Calculations on RhSbTeO$_6$ [P2$_1$/c] with r²SCAN+rVV10 yield a ΔH$_f$ of -1.23 eV atom⁻¹.

Calculations on Mo3B2 [P4/mbm] with DFT-r2SCAN yield a ΔH$_f$ of -0.40 eV atom⁻¹.

With DFT-r2SCAN, we obtain for Nd$_2$Tb$_4$O$_8$(O$_2$) [P2/m] a ΔH$_f$ of -3.53 eV atom⁻¹.

With r²SCANh, we obtain for AgSbTeO$_6$ [P-31c] a ΔH$_f$ of -1.07 eV atom⁻¹.

With DFT-r2SCAN, we obtain for Sr$_9$Ni$_2$Pd$_{19}$ [R-3m] a ΔH$_f$ of -0.58 eV atom⁻¹.

With r²SCAN+rVV10, we obtain for Rb$_3$SbTe$_4$ [Pnma] a ΔH$_f$ of -0.81 eV atom⁻¹.

Calculations on ordered Zr$_{0.5}$Ti$_{0.5}$Mn$_2$ [F-43m] with DFT-PBEsol yield a ΔH$_f$ of -0.20 eV atom⁻¹.

Calculations on Mn$_2$HfSe$_4$ [P2/m] with r²SCAN+rVV10 yield a ΔH$_f$ of -1.19 eV atom⁻¹.

With r²SCAN+rVV10, we obtain for AlZrMoS$_5$ [R3m] (no spin) a ΔH$_f$ of -1.34 eV atom⁻¹.

Calculations on Hf$_2$PNSe [R-3m] with r²SCAN+rVV10 yield a ΔH$_f$ of -1.58 eV atom⁻¹.

Calculations on TiW$_2$O$_7$ [P2$_1$] with r²SCAN+U+rVV10 yield a ΔH$_f$ of -2.46 eV atom⁻¹.

With DFT-r2SCAN, we obtain for Ag$_4$CdFe$_2$HfO$_8$ [C2/m] a ΔH$_f$ of -1.40 eV atom⁻¹.

Calculations on YHf$_3$N$_5$ [Cm] with DFT-r2SCAN yield a ΔH$_f$ of -1.88 eV atom⁻¹.

Calculations on ZnGaSnSb$_3$ [P2$_1$] with r²SCAN+rVV10 yield a ΔH$_f$ of -0.11 eV atom⁻¹.

Calculations on Sc$_3$O$_4$Br [P2$_1$/m] with DFT-r2SCAN yield a ΔH$_f$ of -3.35 eV atom⁻¹.

Calculations on TiBe [Pm-3m] with DFT-r2SCAN yield a ΔH$_f$ of -0.16 eV atom⁻¹.

Calculations on ZrWTe$_4$ [P-1] with r²SCAN+rVV10 yield a ΔH$_f$ of -0.55 eV atom⁻¹.

Calculations on RuWO$_4$N [C2] with r²SCAN+rVV10 yield a ΔH$_f$ of -1.60 eV atom⁻¹.

Calculations on V$_3$CrNi$_8$ [Fmmm] with DFT-PBEsol yield a ΔH$_f$ of -0.22 eV atom⁻¹.

Calculations on Ga$_8$Si [Imma] with DFT-r2SCAN yield a ΔH$_f$ of 0.04 eV atom⁻¹.

Calculations on KTcPO$_5$ [C2] with DFT-HSE06 yield a ΔH$_f$ of -1.99 eV atom⁻¹.

Calculations on La2VTe5 [P21/m] with r²SCAN+rVV10 yield a ΔH$_f$ of -1.33 eV atom⁻¹.

With r²SCAN+rVV10, we obtain for Mn$_2$Sc$_2$Se$_5$ [C2/m] a ΔH$_f$ of -1.48 eV atom⁻¹.

Calculations on ZnGeSiO5 [P-1] with DFT-r2SCAN yield a ΔH$_f$ of -2.19 eV atom⁻¹.

Calculations on CoNi$_2$Cu$_2$ [R-3m] with DFT-PBEsol yield a ΔH$_f$ of 0.01 eV atom⁻¹.

Calculations on Ca$_2$GaSnN$_3$ [P-1] with DFT-r2SCAN yield a ΔH$_f$ of -0.73 eV atom⁻¹.

Calculations on Mn5Co2Al [P4/mmm] with DFT-r2SCAN yield a ΔH$_f$ of -0.24 eV atom⁻¹.

With DFT-r2SCAN, we obtain for Pd3C2 [C2/m] a ΔH$_f$ of 0.07 eV atom⁻¹.

With DFT-r2SCAN, we obtain for Co$_3$Si [I4/mcm] a ΔH$_f$ of -0.13 eV atom⁻¹.

With DFT-r2SCAN, we obtain for LiSc5P4S2 [R-3m] a ΔH$_f$ of -1.79 eV atom⁻¹.

Calculations on Cs$_2$Ag$_2$PaTe$_4$ [C222] with r²SCAN+rVV10 yield a ΔH$_f$ of -0.82 eV atom⁻¹.

With DFT-PBEsol, we obtain for MgHfZn2 [Pmmn] a ΔH$_f$ of -0.14 eV atom⁻¹.